According to PET-OMAD-S (machine-learned potential), a sheet of Mo$_2$ZrSe$_6$ has a formation energy of -0.76 eV/atom.